Calculated properties

V₈Sn [I4/mmm, no. 139], (101) surface plane, 8.6-Å-thick slab by r2SCAN meta-GGA => average distance from each atom to its closest neighbor 2.427 angstrom, extent of the slab's atomic coordinates along the surface normal 7.139 angstrom, minimum nearest-neighbour distance 2.250 angstrom
Ta₅Cu [C2/m, no. 12], (110) surface plane, 12.8-Å-thick slab by r2SCAN meta-GGA => average distance from each atom to its closest neighbor 2.712 angstrom, extent of the slab's atomic coordinates along the surface normal 11.33 angstrom, minimum nearest-neighbour distance 2.630 angstrom
Ge2PtSe2Te2 [C2/m], sheet, 3 layers by HSE06+D3 => average distance from each atom to its closest neighbor 2.507 angstrom, thickness excluding van der Waals radii 22.92 angstrom, average interlayer spacing 8.354 angstrom
TaRh₂Ga [P4/mmm, no. 123], (110) surface plane, 8.1-Å-thick slab by r2SCAN meta-GGA => average distance from each atom to its closest neighbor 2.605 angstrom, extent of the slab's atomic coordinates along the surface normal 6.607 angstrom, minimum nearest-neighbour distance 2.541 angstrom
Hf₃Ti₃Ge₂Si [P6̄2m, no. 189], (101̄0) surface plane, 12.1-Å-thick slab by r2SCAN meta-GGA => average distance from each atom to its closest neighbor 2.636 angstrom, extent of the slab's atomic coordinates along the surface normal 10.51 angstrom, minimum nearest-neighbour distance 2.514 angstrom
ScHfAg₄ [P4/mmm, no. 123], (110) surface plane, 9.9-Å-thick slab by r2SCAN meta-GGA => average distance from each atom to its closest neighbor 2.860 angstrom, extent of the slab's atomic coordinates along the surface normal 7.705 angstrom, minimum nearest-neighbour distance 2.823 angstrom
nickel stannate (NiSnO₃) [R3̄, no. 148], (0001) surface plane, 9.2-Å-thick slab by r2SCAN meta-GGA => average distance from each atom to its closest neighbor 1.990 angstrom, extent of the slab's atomic coordinates along the surface normal 7.089 angstrom, minimum nearest-neighbour distance 1.926 angstrom
Y₄Ag [I4/mmm, no. 139], (101) surface plane, 6.9-Å-thick slab by r2SCAN meta-GGA => average distance from each atom to its closest neighbor 3.090 angstrom, extent of the slab's atomic coordinates along the surface normal 5.436 angstrom, minimum nearest-neighbour distance 2.844 angstrom
Hf3PtCu2Zn3 [P-62m], (10-10) surface, 11.8 Å film by r2SCAN meta-GGA => average distance from each atom to its closest neighbor 2.562 angstrom, extent of the slab's atomic coordinates along the surface normal 10.38 angstrom, minimum nearest-neighbour distance 2.466 angstrom
ZrPdIn₂ [P4/mmm, no. 123], (110) surface plane, 9.1-Å-thick slab by r2SCAN meta-GGA => average distance from each atom to its closest neighbor 2.842 angstrom, extent of the slab's atomic coordinates along the surface normal 7.034 angstrom, minimum nearest-neighbour distance 2.737 angstrom
MgLaPd [P-62m], (10-10) surface, 13.2 Å film by r2SCAN meta-GGA => average distance from each atom to its closest neighbor 2.871 angstrom, extent of the slab's atomic coordinates along the surface normal 11.97 angstrom, minimum nearest-neighbour distance 2.699 angstrom
Cu₅Sb [C2/m, no. 12], (010) surface plane, 3.7-Å-thick slab by r2SCAN meta-GGA => average distance from each atom to its closest neighbor 2.471 angstrom, extent of the slab's atomic coordinates along the surface normal 2.383 angstrom, minimum nearest-neighbour distance 2.423 angstrom
Zr₃S₅Te [P31m, no. 157], two-dimensional structure, number of layers: 1 by HSE06+D3 => average distance from each atom to its closest neighbor 2.596 angstrom, thickness excluding van der Waals radii 3.309 angstrom, a-axis lattice constant 6.438 angstrom
Au₃Ge₂ [P1̄, no. 2], (100) surface plane, 4.9-Å-thick slab by DFT (PBEsol) => average distance from each atom to its closest neighbor 2.531 angstrom, extent of the slab's atomic coordinates along the surface normal 3.534 angstrom, minimum nearest-neighbour distance 2.498 angstrom
SrCuInSe₃ [P2₁/m, no. 11], (010) surface plane, 8.1-Å-thick slab by HSE06 hybrid DFT => average distance from each atom to its closest neighbor 2.566 angstrom, extent of the slab's atomic coordinates along the surface normal 8.312 angstrom, minimum nearest-neighbour distance 2.356 angstrom
Sr₂Zn₂GeSn [P6̄m2, no. 187], (112̄0) surface plane, 8.9-Å-thick slab by r2SCAN meta-GGA => average distance from each atom to its closest neighbor 2.725 angstrom, extent of the slab's atomic coordinates along the surface normal 7.350 angstrom, minimum nearest-neighbour distance 2.403 angstrom
Rb₄IrO₄ [I4/m, no. 87], (100) surface plane, 12.2-Å-thick slab by HSE06 hybrid DFT (remark: not the ground state) => average distance from each atom to its closest neighbor 2.281 angstrom, extent of the slab's atomic coordinates along the surface normal 12.18 angstrom, minimum nearest-neighbour distance 1.893 angstrom
Au₂Al [Cmc2₁, no. 36], (010) surface plane, 17.7-Å-thick slab by r2SCAN meta-GGA => average distance from each atom to its closest neighbor 2.617 angstrom, extent of the slab's atomic coordinates along the surface normal 15.77 angstrom, minimum nearest-neighbour distance 2.541 angstrom
LaScNi₂Si₂ [P3̄m1, no. 164], (112̄0) surface plane, 6.2-Å-thick slab by r2SCAN meta-GGA => average distance from each atom to its closest neighbor 2.516 angstrom, extent of the slab's atomic coordinates along the surface normal 4.306 angstrom, minimum nearest-neighbour distance 2.305 angstrom
Nb₅CrMn₄ [P4/mmm, no. 123], (110) surface plane, 8.6-Å-thick slab by r2SCAN meta-GGA => average distance from each atom to its closest neighbor 2.645 angstrom, extent of the slab's atomic coordinates along the surface normal 6.726 angstrom, minimum nearest-neighbour distance 2.639 angstrom
FeCo₃Ni₂ [C2/m, no. 12], (110) surface plane, 9.6-Å-thick slab by DFT (PBEsol) => average distance from each atom to its closest neighbor 2.380 angstrom, extent of the slab's atomic coordinates along the surface normal 8.559 angstrom, minimum nearest-neighbour distance 2.307 angstrom
ZrRhPdAl [I4̄m2, no. 119], (100) surface plane, 6.2-Å-thick slab by r2SCAN meta-GGA => average distance from each atom to its closest neighbor 2.660 angstrom, extent of the slab's atomic coordinates along the surface normal 4.471 angstrom, minimum nearest-neighbour distance 2.569 angstrom
SrGaTaO5 [C2/c], (010) surface, 9.2 Å film by HSE06 hybrid DFT => average distance from each atom to its closest neighbor 1.876 angstrom, extent of the slab's atomic coordinates along the surface normal 8.340 angstrom, minimum nearest-neighbour distance 1.671 angstrom
CrCoP [Pnma], (001) surface, 13.1 Å film by DFT (PBEsol) => average distance from each atom to its closest neighbor 2.225 angstrom, extent of the slab's atomic coordinates along the surface normal 11.89 angstrom, minimum nearest-neighbour distance 2.148 angstrom
ScTeSe₄ [C2/m, no. 12], two-dimensional structure, number of layers: 1 by r2SCAN+D3(BJ) => average distance from each atom to its closest neighbor 2.705 angstrom, thickness excluding van der Waals radii 3.243 angstrom, a-axis lattice constant 3.748 angstrom, b lattice parameter 6.730 angstrom
Ti₂NbSn [Ama2, no. 40], (110) surface plane, 8.5-Å-thick slab by r2SCAN meta-GGA => average distance from each atom to its closest neighbor 2.682 angstrom, extent of the slab's atomic coordinates along the surface normal 7.043 angstrom, minimum nearest-neighbour distance 2.595 angstrom
ThAu₂In, thin film exposing the (110) face, approx. thickness 12 Å, Ag instead of the outermost Au by DFT (PBEsol) => average distance from each atom to its closest neighbor 2.979 angstrom, thickness excluding van der Waals radii 10.48 angstrom, shortest interatomic distance between a substituted site and the remainder of the film 2.943 angstrom
Ag₄CuAl₃ [P2/m, no. 10], (110) surface plane, 4.9-Å-thick slab by r2SCAN meta-GGA => average distance from each atom to its closest neighbor 2.603 angstrom, extent of the slab's atomic coordinates along the surface normal 3.114 angstrom, minimum nearest-neighbour distance 2.533 angstrom
Sr₂ScBiO₆ [P2₁/c, no. 14], (010) surface plane, 5.8-Å-thick slab by HSE06 hybrid DFT => average distance from each atom to its closest neighbor 2.074 angstrom, extent of the slab's atomic coordinates along the surface normal 5.042 angstrom, minimum nearest-neighbour distance 1.893 angstrom
AuAg₄ [I4/mmm, no. 139], (110) surface plane, 4.1-Å-thick slab by r2SCAN meta-GGA => average distance from each atom to its closest neighbor 2.841 angstrom, extent of the slab's atomic coordinates along the surface normal 2.030 angstrom, minimum nearest-neighbour distance 2.808 angstrom
Hf3Rh2PdAl3 [P-62m], (10-10) surface, 18.5 Å film by r2SCAN meta-GGA => average distance from each atom to its closest neighbor 2.628 angstrom, extent of the slab's atomic coordinates along the surface normal 16.92 angstrom, minimum nearest-neighbour distance 2.529 angstrom
Hf3N2 [R-3c], (10-11) surface, 9.1 Å film by r2SCAN meta-GGA => average distance from each atom to its closest neighbor 2.160 angstrom, extent of the slab's atomic coordinates along the surface normal 8.175 angstrom, minimum nearest-neighbour distance 2.053 angstrom